Simulation summary

| crystal | symmetry | method | density of states within about 0.2 eV of the Fermi energy [states/eV per atom] | G_VRH [GPa] | VRH-averaged elastic modulus E [GPa] | elastic stiffness c11 [GPa] | elastic stiffness c12 [GPa] | elastic stiffness c13 [GPa] |
|---|---|---|---|---|---|---|---|---|
| ZrWS3Te | P3m1 | optB88-vdW | 0.493 | 19.71 | 50.71 | 105.9 | 32.33 | 15.89 |